First-principles data

At the r²SCAN level, monoclinic Na<sub>2</sub>CuF<sub>4</sub> (P2<sub>1</sub>/c) ((010) plane strained biaxially by +2.4%) shows a magnetization M of 0.14 μ_B/atom.